{"compound": "FeTeSe", "space_group": "Pmn21", "method": "PET-OMat-S (machine-learned potential)", "min. optical phonon freq. at Γ (imag. as negative) [1/cm]": 113.1}
{"compound": "cubic barium zirconate", "space_group": "Pm-3m", "system": "-1% biaxial strain in the (111) plane", "method": "PBE", "min. optical phonon freq. at Γ (imag. as negative) [1/cm]": 82.80, "average electronic part of the relative permittivity": 4.869, "directionally averaged long-wavelength refractive index": 2.207, "birefringence (ne − no)": 0.012, "expt.": "unstrained BaZrO3 (Pm-3m): electronic permittivity 4"}
{"compound": "fluorite-type Al2Cu", "space_group": "Fm-3m", "system": "at 5 GPa", "method": "EAM (force field)", "min. optical phonon freq. at Γ (imag. as negative) [1/cm]": 250.2}
{"compound": "tetragonal SrTiO3", "space_group": "I4/mcm", "system": "-1% biaxial strain in the (001) plane", "method": "rigid-ion Morse (force field)", "remark": "doubtful", "min. optical phonon freq. at Γ (imag. as negative) [1/cm]": 171.7}
{"compound": "CaMg2Bi2", "space_group": "P-3m1", "system": "-4.5% uniaxial strain along [11-20], other dimensions held", "method": "SevenNet-0 (machine-learned potential)", "min. optical phonon freq. at Γ (imag. as negative) [1/cm]": 49.69}
{"compound": "FePtNi6", "space_group": "Cmcm", "method": "EAM (force field)", "min. optical phonon freq. at Γ (imag. as negative) [1/cm]": 80.64}
{"compound": "rutile-type manganese(II) fluoride", "system": "+1.2% biaxial strain in the (001) plane", "method": "PBEsol", "remark": "not the ground state; doubtful", "min. optical phonon freq. at Γ (imag. as negative) [1/cm]": 81.90}
{"compound": "Li2CuSb", "space_group": "F-43m", "system": "-1% biaxial strain in the (001) plane", "method": "PET-MAD-S 1.6+D3(BJ) (machine-learned potential)", "min. optical phonon freq. at Γ (imag. as negative) [1/cm]": 138.4}